Computed values

## β-Si3N4(0001) with 6.0 NH2 and 6.0 NH per nm², V atom (in C6H14O3V; bonded to 3 O, and to N of the surface) of the adsorbed product of the step N-H* + VO(OiPr)3 → N-VO(OiPr)2* + iPrOH, coverage 0.67 per nm²
HSE06 ΔSCF on r²SCAN+rVV10 geometries results
remark: not checked against measurements; the product may have lower forms; less sure, as electrons probably drifted into a level that the hole pulls down; less sure for a transition metal in a compound
core-level V 2p3/2 binding-energy shift (relative to V bonded to 4 O in gaseous VO(OiPr)3): -1.92 eV